Computed values

According to DFT (r2SCAN), the P-4m2 phase of Si3Ge with tin substituted for 0.694% of its silicon atoms (2.5×10²⁰ dopants per cm³) (ordered alloy, periodic array of neutral dopants, site beside 2 Si and 2 Ge, at the undoped r2SCAN lattice, site symmetry mm2, no spin-orbit coupling) (remark: not checked against measurements; another form is close in energy, and other methods may prefer it) has a ΔE_VBM (doped minus undoped, host cores aligned) of 0.012 eV, a valence-band-edge spectral weight after doping of 99 %, a Sn share of the VB edge of 1.4 %, a doping-induced conduction band edge shift (aligned at the host cores) of 0.000 eV, a band-unfolding weight of the CBM state of 100 % and a Sn character of the CBM of 0.6 %.

According to PBE0-D3(BJ)//ωB97X-D3(BJ), the gas-phase protolysis SiF4 + HCl → SiClF3 + HF has a ΔH_r(T = 298 K) of 49.9 kJ/mol.

At the ωB97M-V/SMD//B3LYP-D4 level, the Ge(GeH3)F2-H + CH3CO3H reaction (Ge–H oxidation in water, Ge cluster model) (3 additional explicit water molecules, 1 M etchant, single-step oxidation) (remark: this method missed its lab check; B3LYP-D4 and ωB97M-V disagree, so the saddle may be misplaced; probably too high, as this functional overestimates saddles with a long O-O bond; ωB97M-V's barriers for Ge and SiGe are far above those from measured etch rates) shows a Δ‡G at 25 °C (greatest increase from the reactants or any preceding local minimum) of 138.7 kJ/mol, a common logarithm of the transition-state theory (TST) rate per bond per second in 1 molar etchant at 25 °C of -11.5 and a dilute-limit log k at 25 °C (k = second-order Eyring rate constant per bond in M⁻¹ s⁻¹) of -11.5.

At the RPBE//rev-vdW-DF2 level, the formation of MoO(NH2)Cl2* and HCl* from MoO(NH2)Cl3* and H* on the (001) facet of β-Mo2N terminated by both molybdenum and nitrogen (remark: this method puts whole depositions too far uphill) shows a reaction energy at infinite separation of the adsorbed species of 1.17 eV.

At the PBE0-D3(BJ)//ωB97X-D3(BJ) level, gaseous TiCpBr (name: bromo(cyclopentadienyl)titanium) (remark: the singlet is spin-contaminated, so the true gap is probably about twice this) shows a singlet–triplet electronic energy gap (E_S − E_T) of 0.33 eV.

According to RPBE + defect scattering theory, nitrogen at an interstitial site (N_i) in trigonal Cu-Al compound Cu2Al3 in P-3m1, No. 164 (remark: not checked against measurements) has an orientationally averaged specific residual resistivity (dilute limit) of 20.9 μΩ cm per at.%.

At the rev-vdW-DF2 level, Ru(Me-amd)2(CO)2 adsorbed on Ru(10-11) (Me-amd: N,N'-dimethylacetamidinate) (remark: this method missed its lab check on binding energies; some starts fell apart, so it may be short-lived) shows a ΔG of adsorption at 200 °C and a pressure of 10 Pa, harmonic adsorbate model of -3.38 eV, a ΔG of adsorption at 300 °C and a pressure of 10 Pa, harmonic adsorbate model of -2.95 eV and a ΔG of adsorption at 400 °C and a pressure of 10 Pa, harmonic adsorbate model of -2.52 eV.

At the hybrid DFT (HSE06) level, silicon diffusing interstitially in cubic diamond (carbon) (path: the lowest for long-range travel, charge 0) (remark: a change of spin could lower the barrier) shows a migration barrier of 6.87 eV.

According to hybrid DFT (HSE06), a-InGaZnO4 (cooled at 3 K/ps) with interstitial O (site-averaged, Fermi level at the conduction band minimum (n-type limit), ½O2 reference) (remark: a learned potential made the glass; not checked against measurements, and a related check on crystals missed) has a formation energy of the defect in the 0 charge state of 1.00 eV and a formation energy of the defect in the -2 charge state of -0.89 eV.

According to r2SCAN on HSE06 geometries, carbon at an interstitial site (C_i) in diamond cubic elemental silicon (charge -1, spin 1/2, about Cs symmetry, nucleus: Si with 4 Si at 2.32 to 2.36 Å, 3.68 Å from the atom with the most spin, mean of 2 alike) has a spin-up minus spin-down electron count in the atom's Voronoi cell of 0.026 electrons.

At the r2SCAN+rVV10 level, the reaction Hf-O-H* + HfCl4 → Hf-O-HfCl3* + HCl (next cycle's ligand exchange; following O-H* + HfCl4 → O-HfCl3* + HCl and then O-HfCl3* + H2O → O-HfCl2(OH)* + HCl and then O-HfCl2(OH)* + H2O → O-HfCl(OH)2* + HCl and then O-HfCl(OH)2* + H2O → O-Hf(OH)3* + HCl; the grafted Hf is bonded to one O and one OH of the surface) on OH-terminated α-cristobalite SiO2(101), 4.9 single SiOH/nm² (A = 1.63 nm² per surface cell) (remark: this method missed its lab check on barriers; a lower path may exist) shows an activation barrier relative to the adsorbed state of 1.27 eV, a transition-state energy relative to the separated reactants of -0.76 eV, a backward barrier from the adsorbed products of 0.11 eV and an overall energy barrier including desorption (largest rise from any state to a later one) of 1.33 eV.

At the ωB97M-V//ωB97X-D3(BJ) level, gaseous Ti(NMe2)(OH)3 (name: (dimethylamido)trihydroxotitanium) shows an energy change on structural relaxation of the cation after vertical ionization of -0.86 eV.